{"formula": "Mo2RuIr5Al4", "sg": "I4/mmm", "case": "+0.8% uniaxial strain along [100]", "xc": "DFT-PBEsol", "lowest optical phonon frequency at Γ (imaginary shown as negative) [cm-1]": 101.2}
{"formula": "PtHfSi", "sg": "P6₃mc", "xc": "r2SCAN+rVV10", "electronic density of states near the Fermi level (within about 0.2 eV) [states/eV per atom]": 0.204}
{"formula": "MoVN", "sg": "P4/nmm", "xc": "DFT (r2SCAN)", "electronic density of states near the Fermi level (within about 0.2 eV) [states/eV per atom]": 0.567, "direction-averaged ω_p [eV]": 3.705, "Drude ħω_p (ab-plane component) [eV]": 4.056, "ħω_p,c [eV]": 2.880, "⟨ρλ⟩ (orientational average) [10⁻¹⁶ Ω m²]": 12.13, "in-plane ρλ product [10⁻¹⁶ Ω m²]": 10.65}
{"formula": "ordered Cd₀.₅Zn₀.₅Se₀.₅Te₀.₅", "sg": "Pmm2", "xc": "DFT-PBEsol", "theoretical direct band gap [eV]": 0.479}
{"formula": "Al₂RhZr", "sg": "Cmcm", "xc": "DFT-PBEsol", "ΔH_f [eV/atom]": -0.78}
{"formula": "Li2PdIn", "sg": "F-43m", "xc": "DFT (r2SCAN)", "electronic density of states near the Fermi level (within about 0.2 eV) [states/eV per atom]": 0.352, "⟨v_F⟩ [10⁵ m/s]": 9.370, "direction-averaged ω_p [eV]": 7.350, "⟨ρλ⟩ (orientational average) [10⁻¹⁶ Ω m²]": 9.023}
{"formula": "Bi₂Sr₂O₇", "sg": "Imma", "xc": "MACE-MPA-0 (machine-learned potential)", "K_0 [GPa]": 88}
{"formula": "ZnMo₂Ti₃", "sg": "Cmmm", "xc": "DFT (r2SCAN)", "λ_e-ph": 0.649, "electronic mean free path ℓ at 300 K [nm]": 3.574}